[DFT (LDA)] silver(I) oxide [P42/nnm], neutral native oxygen interstitial (O_i), +1.5% biaxial strain in the (001) plane, 24-atom supercell: calculated HOMO-LUMO energy gap ΔEHL = 0.000 eV
[WC] Cd4S2SeTe [R3m]: calculated HOMO-LUMO energy gap ΔEHL = 0.000 eV
[DFT-PBEsol] AlGaAsSb [P3m1], substitutional silicon on the gallium site (Si_Ga), on 1 of 9 sublattice sites: calculated HOMO-LUMO energy gap ΔEHL = 0.000 eV
[r²SCANh] WMoS2Te2 [P3m1], neutral tellurium vacancy (V_Te) (next to 3 Mo), 24-atom simulation cell (remark: doubtful: the step to a band edge, which was taken from another method's bands, may not hold here): calculated HOMO-LUMO energy gap ΔEHL = 0.000 eV
[DFT-PBEsol] SnGeSi4 [P-1], neutral germanium vacancy (V_Ge), 36-atom simulation cell: calculated HOMO-LUMO energy gap ΔEHL = 0.000 eV
[DFT-PBEsol] In2PAs [P-4m2]: calculated HOMO-LUMO energy gap ΔEHL = 0.057 eV
[GFN1-xTB (tight binding)] Pt3S4Se2 [P-3m1], substitutional bismuth on the platinum site (Bi_Pt) (next to 3 S and 3 Se), 16.7% Bi-doped (remark: doubtful: it relaxed to a cell whose proportions differ from the given one's by over 8%): calculated HOMO-LUMO energy gap ΔEHL = 0.000 eV
[DFT-PBEsol] SnSiC2 [P3m1], neutral Sn vacancy (site 3 of 3), 36-atom cell (remark: doubtful: the moment doesn't fit the electron count, so bands are partly filled on this k-mesh): calculated HOMO-LUMO energy gap ΔEHL = 0.000 eV
[DFT-PBE] Al2NP [R3m]: calculated HOMO-LUMO energy gap ΔEHL = 0.000 eV
[DFT-HSE06] Si3Ge3N8 [Pm], Se substituting for N (site 2 of 8), 6.25% Se (remark: doubtful: the step to a band edge, which was taken from another method's bands, may not hold here): calculated HOMO-LUMO energy gap ΔEHL = 0.000 eV
[PBE0] ZnN2H4Se [P21], neutral N-on-Se antisite, 32-atom cell: calculated HOMO-LUMO energy gap ΔEHL = 2.403 eV, total magnetic moment per cell = 1 μ_B, largest on-site spin moment = 0.593 μ_B
[GFN1-xTB (tight binding)] SnSi7 [R3m]: calculated HOMO-LUMO energy gap ΔEHL = 0.132 eV
[HSE06+D3(BJ)] CdP2 [Pna21], neutral P interstitial, 24-atom cell: calculated HOMO-LUMO energy gap ΔEHL = 0.000 eV
[DFT-PBEsol] Pb3ZrTi2O9 [Pmm2], Cl substituting for O (site 3 of 6), 1 in 18: calculated HOMO-LUMO energy gap ΔEHL = 0.000 eV
[HSE06@PBE] GaInS2 [P-6m2], neutral gallium-on-indium antisite defect (Ga_In), 32-atom simulation cell: calculated HOMO-LUMO energy gap ΔEHL = 1.770 eV
[DFT-PBEsol] indium(III) arsenide [P3m1], neutral indium vacancy (V_In), 36-atom simulation cell: calculated HOMO-LUMO energy gap ΔEHL = 0.000 eV
[DFT-HSE06] GaIn3N4 [P3m1], substitutional carbon on the nitrogen site (C_N) (site 2 of 4), 25% C-doped: calculated HOMO-LUMO energy gap ΔEHL = 0.000 eV
[optB88-vdW] Ge3SiO8 [Cmmm], substitutional antimony on the germanium site (Sb_Ge) (site 1 of 2), on 1 of 6 sublattice sites: calculated HOMO-LUMO energy gap ΔEHL = 0.000 eV
[DFT-HSE06] Al4P3As [Amm2], neutral aluminum-on-arsenic antisite defect (Al_As), -1% biaxial strain in the (001) plane, 32-atom supercell (remark: doubtful: the moment doesn't fit the electron count, so bands are partly filled on this k-mesh): calculated HOMO-LUMO energy gap ΔEHL = 0.000 eV, total magnetic moment per cell = 1 μ_B, largest on-site spin moment = 0.097 μ_B
[DFT-HSE06] silicon, neutral silicon vacancy (V_Si), 54-atom simulation cell (remark: doubtful: the step to a band edge, which was taken from another method's bands, may not hold here): calculated HOMO-LUMO energy gap ΔEHL = 0.170 eV
[DFT-HSE06] bismuth arsenide [R3m], neutral bismuth-on-arsenic antisite defect (Bi_As), 32-atom simulation cell: calculated HOMO-LUMO energy gap ΔEHL = 0.000 eV
[GFN1-xTB (tight binding)] GeSi2 [Cm], neutral germanium vacancy (V_Ge) (site 4 of 4), 36-atom simulation cell: calculated HOMO-LUMO energy gap ΔEHL = 0.000 eV
[revTPSS] InGaAs2 [P3m1]: calculated HOMO-LUMO energy gap ΔEHL = 0.000 eV
[PBEsol+D3] Ga2Al2As3Bi [Pm], P substituting for As (site 2 of 3), 1 in 12: calculated HOMO-LUMO energy gap ΔEHL = 0.000 eV